DFT results

Zn2SnPCl3 [P4/mmm] was studied in GGA-PBE, where its formation energy per atom equals -0.58 eV per atom.